DFT results

monoclinic HfO₂ (101) twin boundary, Zr on Hf site, Hf-site substitutional, d = 3.4 Å from the boundary plane, q = 0, 1 solute per 0.82 nm² of boundary area; r²SCAN (remark: not checked against measurements); energy of the segregated solute minus that of the solute on a substitutional site in bulk HfO₂ -0.01 eV